Simulation summary

At the GGA-PBEsol level, TiNbC2 (R-3m) shows an electronic DOS in a window of about ±0.2 eV centered on the Fermi energy of 0.312 states/eV per atom and an average band velocity magnitude at E_F of 6.182 10⁵ m/s.

At the GGA-PBEsol level, NbVC (P3m1) shows an electronic DOS in a window of about ±0.2 eV centered on the Fermi energy of 0.593 states/eV per atom and an average band velocity magnitude at E_F of 2.399 10⁵ m/s.

At the GGA-PBE level, Ta2Nb3CN4(110) (I4/mmm) (6.6-Å-thick slab) shows an electronic DOS in a window of about ±0.2 eV centered on the Fermi energy of 0.589 states/eV per atom.

At the GGA-PBE level, the (100) surface of CuAl6 (C2/m) (4.4 Å film) (remark: doubtful) shows an electronic DOS in a window of about ±0.2 eV centered on the Fermi energy of 0.430 states/eV per atom.

According to LDA, rutile vanadium(IV) oxide(100) (11.5-Å-thick slab) has an electronic DOS in a window of about ±0.2 eV centered on the Fermi energy of 0.528 states/eV per atom, a spin polarisation of the electronic states near the Fermi level of 73.01 % and a highest spin magnetic moment among all atomic sites of 1.227 μB.

According to LDA, fcc elemental ruthenium(001) (21.0-Å-thick slab) has an electronic DOS in a window of about ±0.2 eV centered on the Fermi energy of 1.288 states/eV per atom.

According to LDA, rutile molybdenum(IV) oxide(001) (4.0-Å-thick slab) has an electronic DOS in a window of about ±0.2 eV centered on the Fermi energy of 0.277 states/eV per atom.

At the r²SCAN level, Mo (Im-3m) shows an electronic DOS in a window of about ±0.2 eV centered on the Fermi energy of 0.562 states/eV per atom and an average band velocity magnitude at E_F of 8.408 10⁵ m/s.